Q: What does r2SCAN meta-GGA give for the O atom (of those within 4 Å) whose 1s level changes most at an O vacancy holding two H (charge 0) in amorphous-phase Ga₂O₃ (remark: such values missed their lab check; a learned potential made the glass)?
A: The average absolute ¹⁷O quadrupole coupling constant C_Q for 8 sites is 5.67 MHz, the ¹⁷O C_Q magnitude (min of 8 sites) is 4.47 MHz, the 8-site maximum of the magnitude of C_Q = eQV_zz/h for O-17 is 6.61 MHz and the variability (1 SD) in the magnitude of the ¹⁷O QCC (C_Q) across 8 sites is 0.70 MHz.

Task: estimate the r2SCAN meta-GGA result for the O atom (of those within 4 Å) whose 1s level changes most at an O vacancy holding one H (charge +1) in amorphous In-Ga-Zn oxide (In:Ga:Zn = 1:2:1) (remark: such values missed their lab check; a learned potential made the glass; some sites include a lasting rearrangement of the glass).
Answer: ¹⁷O quadrupole coupling constant magnitude C_Q averaged over the 3 sites where the ¹⁷O bonds to 1 In, 1 Ga and 1 Zn 5.83 MHz